Computed values

trigonal Li₂BaSrBi₂ (P-3m1, no. 164)
functional: r2SCAN+rVV10
ρ_calc: 5.88 g cm⁻³
energy above the convex hull of competing phases: 3 meV/atom
cohesive energy (E_coh): 3.10 eV per atom

rhombohedral ThNI (R-3m, no. 166)
functional: r2SCAN+rVV10
ρ_calc: 7.85 g cm⁻³
energy above the convex hull of competing phases: 99 meV/atom
cohesive energy (E_coh): 6.16 eV per atom

Sr4N2Te (P2/m)
functional: r2SCAN+rVV10
ρ_calc: 4.17 g cm⁻³
energy above the convex hull of competing phases: 92 meV/atom
cohesive energy (E_coh): 3.89 eV per atom

SbNTeO7 (C2)
functional: r2SCAN+D4
ρ_calc: 4.39 g cm⁻³
energy above the convex hull of competing phases: 87 meV/atom

triclinic Y(NH₂)₃ (P-1, no. 2)
functional: r2SCAN+D3
ρ_calc: 2.07 g cm⁻³

monoclinic AlB₂C (C2/m, no. 12), ISPIN = 1
functional: r²SCAN
ρ_calc: 2.85 g cm⁻³
cohesive energy (E_coh): 5.55 eV per atom
density of states at the Fermi level: 0.277 per eV per atom

Ti2BeAlB (Immm)
functional: r²SCAN
ρ_calc: 3.88 g cm⁻³
energy above the convex hull of competing phases: 19 meV/atom
cohesive energy (E_coh): 5.16 eV per atom
density of states at the Fermi level: 0.36 per eV per atom

Tl2MgSe4 (I-4)
functional: r2SCAN+rVV10
ρ_calc: 6.15 g cm⁻³
energy above the convex hull of competing phases: 78 meV/atom
cohesive energy (E_coh): 3.04 eV per atom

rhombohedral CsPt₃TlPb₃ (R-3m, no. 166)
functional: r²SCAN
ρ_calc: 9.85 g cm⁻³
energy above the convex hull of competing phases: 85 meV/atom
cohesive energy (E_coh): 3.76 eV per atom
density of states at the Fermi level: 0.62 per eV per atom

kesterite Ag₂ZnSnS₄
functional: r2SCAN+rVV10
ρ_calc: 4.85 g cm⁻³
energy above the convex hull of competing phases: 8 meV/atom
cohesive energy (E_coh): 3.46 eV per atom
experiment: density 4.822 g/cm³ (pirquitasite, X-ray density, natural mineral)

TaO(PO4) (Cc)
functional: r²SCAN
ρ_calc: 5.45 g cm⁻³
cohesive energy (E_coh): 6.44 eV per atom

orthorhombic ScRu₂Si₂ (Pbcm, no. 57)
functional: r²SCAN
ρ_calc: 6.89 g cm⁻³
energy above the convex hull of competing phases: 14 meV/atom
cohesive energy (E_coh): 6.05 eV per atom
density of states at the Fermi level: 0.11 per eV per atom

tetragonal Li₈O₃ (I4/mmm, no. 139)
functional: r²SCAN
ρ_calc: 1.64 g cm⁻³
cohesive energy (E_coh): 3.40 eV per atom
density of states at the Fermi level: 0.062 per eV per atom

orthorhombic ZrMoGe (Pnma, no. 62)
functional: r²SCAN
ρ_calc: 8.23 g cm⁻³
energy above the convex hull of competing phases: -33 meV/atom
cohesive energy (E_coh): 5.71 eV per atom
density of states at the Fermi level: 0.40 per eV per atom

Mg3Hg2 (P4/mbm)
functional: PBE
ρ_calc: 6.99 g cm⁻³
energy above the convex hull of competing phases: 23 meV/atom
cohesive energy (E_coh): 1.16 eV per atom
density of states at the Fermi level: 0.34 per eV per atom

rhombohedral AlO(OH) (R3m, no. 160)
functional: r2SCAN+D4
ρ_calc: 3.20 g cm⁻³
energy above the convex hull of competing phases: 26 meV/atom
experiment: AlO(OH) (diaspore, Pnma): density 3.378 g/cm³ (X-ray)

CsPSe3 (Pbcm)
functional: r2SCAN+rVV10
ρ_calc: 4.08 g cm⁻³
energy above the convex hull of competing phases: 77 meV/atom
cohesive energy (E_coh): 3.08 eV per atom

tetragonal K₅(CN₂)₂(N₃) (I4/mmm, no. 139)
functional: r2SCAN+rVV10
ρ_calc: 2.15 g cm⁻³
energy above the convex hull of competing phases: 8 meV/atom
cohesive energy (E_coh): 4.34 eV per atom

LiYCSe (C2/m)
functional: r2SCAN+rVV10
ρ_calc: 4.44 g cm⁻³
energy above the convex hull of competing phases: 9 meV/atom
cohesive energy (E_coh): 5.34 eV per atom
density of states at the Fermi level: 0.20 per eV per atom

β-V₂O₅ (P2₁/m, no. 11)
functional: r2SCAN+rVV10
ρ_calc: 3.93 g cm⁻³
cohesive energy (E_coh): 5.86 eV per atom
experiment: V2O5 (Pmmn): cohesive energy 5.68 eV per atom (atomization enthalpy at 298 K, from measured heats, thermochemical cycle); V2O5 (α, Pmmn): density 3.4 g/cm³

monoclinic CsKSc₂O₄ (Pm, no. 6)
functional: r²SCAN
ρ_calc: 4.50 g cm⁻³
energy above the convex hull of competing phases: 98 meV/atom
cohesive energy (E_coh): 5.49 eV per atom

tetragonal TlTe₂ (P4/mmm, no. 123)
functional: r2SCAN+rVV10
ρ_calc: 6.98 g cm⁻³
cohesive energy (E_coh): 2.57 eV per atom
density of states at the Fermi level: 0.322 per eV per atom

SrSnS2 (Pm)
functional: vdW-DF3-opt2
ρ_calc: 4.29 g cm⁻³
energy above the convex hull of competing phases: 6 meV/atom

tetragonal AgBCl₄ (I-4, no. 82)
functional: PBEsol
ρ_calc: 2.95 g cm⁻³